Simulation summary

At the HSE06 level, near-interface oxygen vacancy in a-SiO2/a-InGaZnO4, structural model 2 (6.4 Å into the a-InGaZnO4 from interface 2) (remark: one site in one model; shallow levels aren't counted; includes a wider rearrangement of the stack; a lower structure may be missing) shows a stable charge across the gap of amorphous InGaZnO4 of 2 e.
At the HISS level, an O vacancy near the interface of amorphous Al2O3 on amorphous InGaZnO4 (0.6 Å into the amorphous Al2O3 from interface 1, at a site bonded to 3 Al) (remark: one site in one model; shallow levels aren't counted; a lower structure may be missing) shows a stable charge across the gap of amorphous InGaZnO4 of 2 e.